{"formula": "In₂SiS₃", "sg": "#2", "xc": "optB86b-vdW", "theoretical density [g/cc]": 3.89, "formation energy with respect to competing phases [meV/atom]": 16}
{"formula": "Zn₃NiLa₃", "sg": "#63", "xc": "DFT-r2SCAN", "theoretical density [g/cc]": 6.77, "formation energy with respect to competing phases [meV/atom]": 33, "crystal binding energy relative to isolated atoms [eV atom⁻¹]": 3.29, "density of states at the Fermi level [per eV per atom]": 0.75}